{"formula": "BiSb3Te3S3", "sg": "Cm, No. 8", "xc": "r2SCAN+rVV10", "electron effective mass [mₑ]": 0.22}